According to r²SCAN+rVV10, the etch step (*Ge)2(*GeH)Ge• + CH3F(g) → (*Ge)2(*GeH)GeF + CH3(g) (the dangling bond taking F from CH3F) on dimerized Ge(100)-(2×1) with one terminal Ge-H bond per dimer atom (1.28 nm² cell) has a Ge-F distance at the transition state (a bond that the reaction forms) of 2.04 Å, a F-C distance at the transition state (a bond that the reaction breaks) of 1.77 Å and a lower bound on the transition state's imaginary frequency of 644 cm-1.